DFT results

ωB97M-V//PBE0-D3(BJ) gives gaseous [MoEt4]2 (remark: spin-contaminated; a ground state's spin is unsure) an energy of the quintet relative to the singlet of 0.2 kJ/mol.